Computed values

1. Si-doped polar orthorhombic Hf0.75Zr0.25O2 (Pca2₁) with Si on 6.25% of cation sites, zero pressure, one Hf23Zr7Si2O64 SQS: r2SCAN+rVV10 Z*(Si), mean 4.38 e, Z*(Hf), mean 5.21 e, Z*(Zr), mean 5.27 e, Z*(O), mean -2.58 e